DFT results

Compound; Space group; Functional; Incompressibility [GPa]; experiment
GaAlNP; P3m1; LDA; 122; -
zinc-blende CdSe; F-43m; Stillinger-Weber (force field); 54; CdSe (P63mc): bulk modulus 53 GPa
Ge3Si5C5Sn3; R3m; PET-OMat-S (machine-learned potential); 102; -
AgRu3; Pm-3m; PET-OMat-S (machine-learned potential); 233; -
Ba2AsTaO6; Fm-3m; MACE-MPA-0 (machine-learned potential); 140; -
Ga4P2AsSb; Pmm2; SevenNet-0+D3(BJ) (machine-learned potential); 70; -
B2 MgY; -; CHGNet 0.3.0 (machine-learned potential); 47; bulk modulus 42 GPa (Voigt average from measured stiffnesses)
CuZn5O6; Cm; MACE-MPA-0 (machine-learned potential); 127; -